DFT results

## B2 Ir3 Pu1 (No. 191)
DFT-PBEsol results
density of electronic states g(E) within roughly 0.2 eV on either side of the Fermi level: 1.077 states/eV per atom
spin polarization near the Fermi level: 87.98 %
highest spin magnetic moment among all atomic sites: 4.801 Bohr magnetons

## Ag1 Cr1 Pt2 (No. 123)
BEEF-vdW results
mean atomic volume: 16 Å³ per atom

## B1 La3 Pb1 (No. 221)
DFT-r2SCAN results
density of electronic states g(E) within roughly 0.2 eV on either side of the Fermi level: 0.508 states/eV per atom

## C4 O1 V4 W1 (No. 166)
DFT-r2SCAN results
computed band gap E_g: 0.0 eV

## Pd2AgCu3 (Fddd)
DFT-HSE06 results
density of electronic states g(E) within roughly 0.4 eV on either side of the Fermi level: 0.249 states/eV per atom
ΔE relative to I4/mmm: 38.14 meV atom⁻¹

## Hf2 S5 Se1 V1 (No. 8), external pressure of 2 GPa
rVV10+SOC results
density of electronic states g(E) within roughly 0.2 eV on either side of the Fermi level: 0.476 states/eV per atom
highest spin magnetic moment among all atomic sites: 1.138 Bohr magnetons
largest orbital moment magnitude on any atom: 0.022 Bohr magnetons

## Al1 In1 La2 O6 (No. 148)
DFT-PBEsol results
softest optical mode frequency at q = 0 (negative if unstable): 39.66 cm-1
absorption edge at α = 10 μm⁻¹: 4.712 eV
reflectance at 589 nm: 15.26 %
real part of the complex refractive index at 589 nm: 2.282
optical constant k at λ = 589 nm: 0.000
real part of the complex refractive index at 193 nm: 2.531

## C1 Ga1 Mo2 (No. 187), +0.75% shear, axes [1-100] and [11-20]
MS0 results
average band velocity magnitude at E_F: 3.825 10⁵ m/s

## Cd3 Mg1 S1 Se3 (No. 156)
DFT-HSE06 results
cell length a: 4.271 Å
unit-cell parameter c: 13.90 Å
D_calc: 4.769 g cm⁻³
mean distance to the closest neighbouring atom: 2.589 Å
min. S–1NN distance: 2.553 Å
longest S–X distance (X = first-shell neighbor): 2.582 Å

## Pd2 Si2 Ti1 Zr1 (No. 160), (11-20) in-plane biaxial strain of +0.8%
PET-OMat-S (machine-learned potential) results
mean atomic volume: 18 Å³ per atom

## Co1 Fe5 Mn1 Pt1 (No. 38), external pressure of 7.5 GPa
DFT-PBEsol results
longest Mn–X distance (X = first-shell neighbor): 2.981 Å
relative volume variation: -3.527 %

## Cu3 Pd3 Sn2 (No. 47)
DFT-HSE06 results
enthalpy of formation: -0.4 eV per atom

## Ir1 Ru5 Ta1 Ti1 (No. 25), at the lattice parameters of TiTaIrCo5
OFR2 results
computed band gap E_g: 0.0 eV

## Nb3Co8Pt (P3m1), at 12 GPa
MGGAC results
density of electronic states g(E) within roughly 0.4 eV on either side of the Fermi level: 1.020 states/eV per atom
spin polarization near the Fermi level: -25.11 %
highest spin magnetic moment among all atomic sites: 1.746 Bohr magnetons

## CrB-type MoB
DFT-HSE06 results
computed band gap E_g: 0.0 eV
expt.: band gap 0 eV (β, metallic, no gap)

## C3H3BrN2Se3 (No. 11)
r2SCAN+D3(BJ) results
mean atomic volume: 17 Å³ per atom

## Al3 As4 In2 P1 (No. 44), +3% biaxial strain parallel to (001), zero out-of-plane strain
DFT-HSE06 results
computed min. direct gap: 1.554 eV

## P1 Sc1 (No. 187)
DFT-HSE06 results
computed band gap E_g: 0.0 eV
expt.: P1 Sc1 (Fm-3m): band gap 1.1 eV (p to d gap)

## HgZnSSe (R3m), -3% biaxial strain in the (0001) plane
DFT-PBEsol results
out-of-plane strain normal to (0001): 2.354 %

## Al1 F6 Na3 (No. 139)
DFT-HSE06 results
computed band gap E_g: 7.4 eV

## TaVW6 (Cmmm)
DFT-HSE06 results
bulk modulus: 300 GPa

## Al2 B2 Ga1 Sb5 (No. 160), R3m ordered phase, 20% dissimilar pairs
DFT-r2SCAN results
cell length a: 4.105 Å
unit-cell parameter c: 50.94 Å
D_calc: 5.053 g cm⁻³
mean distance to the closest neighbouring atom: 2.453 Å

## C4H9NO4Se (No. 7)
DFT (LDA) results
electron band mass: 2.96 m_e

## Mn1 Te1 (No. 87), at the lattice parameters of NiTe
DFT-r2SCAN results
mean distance to the closest neighbouring atom: 2.639 Å
mean Mn-site bond distance (CN = 7): 2.652 Å

## Ag4 Au3 Sr2 (No. 69)
MACE-MPA-0 (machine-learned potential) results
remark: without LO-TO splitting
top zone-centre optical mode: 157 cm-1

## C6H14N2 (No. 14), (001) in-plane biaxial strain of +0.75%
HSE06+D3 results
computed band gap E_g: 5.8 eV

## Co5 Ni1 Sn6 (No. 65), at the lattice parameters of Co5NiAl6
DFT-r2SCAN results
density of electronic states g(E) within roughly 0.4 eV on either side of the Fermi level: 0.566 states/eV per atom

## O8 Si1 Zr3 (No. 121)
vdW-DF2 results
remark: doubtful
electron band mass: 3.25 m_e

## Cu1 Mn1 Zn6 (No. 123), (001) in-plane biaxial strain of +3%
DFT-PBEsol results
out-of-plane strain normal to (001): -4.373 %

## Ag2 Mg1 Se4 Zr1 (No. 82)
DFT-HSE06 results
D_calc: 4.846 g cm⁻³
mean distance to the closest neighbouring atom: 2.581 Å
cell length a: 6.096 Å
unit-cell parameter c: 11.94 Å
mean Zr-site bond distance (CN = 4): 2.540 Å

## V8 Zn1 (No. 139)
DFT-r2SCAN results
mean atomic volume: 13 Å³ per atom

## ScAlTe3 (Cmc21)
r2SCAN+rVV10 results
remark: doubtful: it includes the strain energy of another functional's geometry
enthalpy of formation: -1.0 eV per atom